Calculated properties

| Formula | Space group | experiment | Method | Result |
|---|---|---|---|---|
| CsAuSe2 | P4/mbm | - | hybrid DFT (HSE06) | calculated least direct gap 2.15 eV; density 6.05 g/cm³; energy above competing phases 4 meV/atom |
| Y3PS3 | R3c | - | hybrid DFT (HSE06) | calculated least direct gap 1.59 eV |
| Li11Sr2N5 | Cmmm | - | hybrid DFT (HSE06) | calculated least direct gap 0.73 eV |
| SrMg4S5 | R-3m | - | hybrid DFT (HSE06) | calculated least direct gap 4.04 eV |
| Na6BiH2Br | P4/mmm | - | hybrid DFT (HSE06) | calculated least direct gap 0.80 eV |
| Li2CaCr2F8 | P422 | - | r2SCAN+U | calculated least direct gap 2.98 eV |
| Cs2TiI6 | P-3m1 | - | hybrid DFT (HSE06) | calculated least direct gap 1.75 eV |
| TlSnI3 | Cmcm | - | hybrid DFT (HSE06) | calculated least direct gap 2.21 eV |
| GdSbO4 | I41/a | - | r2SCAN+rVV10 | calculated least direct gap 3.26 eV |
| Ba2CuO2(CO3) | P-421m | - | DFT (r2SCAN) | calculated least direct gap 1.20 eV |
| BaGa2SnSe6 | C2/c | BaGa2SnSe6 (trigonal, R3): band gap = 1.95 eV | hybrid DFT (HSE06) | calculated least direct gap 0.40 eV |
| Sr2PO3F3 | P-1 | - | hybrid DFT (HSE06) | calculated least direct gap 7.42 eV |
| YAsSe | Pnma | - | DFT-PBE | calculated least direct gap 0.70 eV |
| Cs2Mn3S4 | Ibam | - | DFT-PBE | calculated least direct gap 1.36 eV |
| Ba2Bi2Te2S3 | P-4m2 | - | hybrid DFT (HSE06) | calculated least direct gap 0.85 eV |
| Rb2CrHf2O6 | C2/m | - | DFT (r2SCAN) | calculated least direct gap 1.84 eV |